Calculated properties

Au2Cu13 (P-1), Li substituting for Au, 1 in 4 / DFT-r2SCAN / electronic DOS in a window of about ±0.4 eV centered on the Fermi energy 0.284 states/eV per atom
D022 Pd3V (I4/mmm) / DFT-PBEsol / electronic DOS in a window of about ±0.4 eV centered on the Fermi energy 0.899 states/eV per atom / spin polarisation near the Fermi level 13.00 % / largest local magnetic moment (spin contribution) 0.302 Bohr magnetons
WNb3 (R-3m), neutral W-site vacancy, periodic cell with 32 atoms / DFT (LDA) / electronic DOS in a window of about ±0.4 eV centered on the Fermi energy 1.129 states/eV per atom
WC-type niobium nitride, substitutional As impurity at the Nb site, sublattice concentration 1/18 / DFT-PBEsol / electronic DOS in a window of about ±0.4 eV centered on the Fermi energy 0.140 states/eV per atom
Zr2Pt9Sn (P4/mmm), neutral Sn-on-Pt antisite (site 2 of 4), 24-atom cell / DFT-HSE06 / electronic DOS in a window of about ±0.4 eV centered on the Fermi energy 0.391 states/eV per atom
Rh5TiSc2B2 (P4/mbm), substitutional C impurity at the B site, sublattice concentration 1/8 / HISS / electronic DOS in a window of about ±0.4 eV centered on the Fermi energy 0.190 states/eV per atom
VNb4TaC3 (P3m1), substitutional Ge impurity at the C site (next to 3 Nb and 3 V), sublattice concentration 1/12 / DFT-HSE06 / electronic DOS in a window of about ±0.4 eV centered on the Fermi energy 0.365 states/eV per atom
orthorhombic AlPdY, neutral N interstitial, periodic cell with 24 atoms / AM05 / electronic DOS in a window of about ±0.4 eV centered on the Fermi energy 0.494 states/eV per atom
V14MoIr (P4/mmm), neutral Ir-on-V antisite (site 2 of 5), 32-atom cell / DFT-r2SCAN / electronic DOS in a window of about ±0.4 eV centered on the Fermi energy 1.134 states/eV per atom
VSiTe (P4/nmm), substitutional Se impurity at the Te site, sublattice concentration 1/8 / r2SCAN+SOC / electronic DOS in a window of about ±0.4 eV centered on the Fermi energy 0.546 states/eV per atom
Pb6AuNi3 (C2/m) / WC / electronic DOS in a window of about ±0.4 eV centered on the Fermi energy 0.516 states/eV per atom
NiPtSr2O6 (R-3) / DFT-PBEsol / electronic DOS in a window of about ±0.4 eV centered on the Fermi energy 0.657 states/eV per atom
Rh2Pt (P-3m1), neutral Pt vacancy, 27-atom cell / optB88-vdW / electronic DOS in a window of about ±0.4 eV centered on the Fermi energy 1.503 states/eV per atom
Ag2Au3Sr (P6/mmm) / DFT-r2SCAN / electronic DOS in a window of about ±0.4 eV centered on the Fermi energy 0.372 states/eV per atom
Ti7As2S2 (Imm2), substitutional Cl impurity at the S site, sublattice concentration 1/6 / DFT (LDA) / electronic DOS in a window of about ±0.4 eV centered on the Fermi energy 0.679 states/eV per atom
AlRu2La2 (C2/c) / DFT-PBEsol / electronic DOS in a window of about ±0.4 eV centered on the Fermi energy 0.615 states/eV per atom / G_VRH 24.78 GPa / Hill-averaged Young's modulus 68.30 GPa / νH 0.378 / longitudinal sound velocity vl (polycrystalline) 4.003 km/s / polycrystalline transverse sound velocity 1.772 km/s